Calculated properties

We ran DFT-r2SCAN on Cs3FeO3 (space group P21/c) and found that its total magnetic moment per atom is 0.00 μB/atom. We ran DFT-r2SCAN on Ga4Ti5 (space group P63/mcm, no. 193) (remark: the magnetic order is undecided) and found that its total magnetic moment per atom is 0.27 μB/atom.